At the BLYP level, Sc2TiN3 (Immm) (remark: doubtful: it includes the strain energy of another functional's geometry) shows an energy relative to the composition-weighted average of TiN and ScN in their Fm-3m forms of 2.538 meV atom⁻¹. According to BLYP, ScTi2N3 (Immm) (remark: doubtful: it includes the strain energy of another functional's geometry) has an energy relative to the composition-weighted average of TiN and ScN in their Fm-3m forms of 9.289 meV atom⁻¹.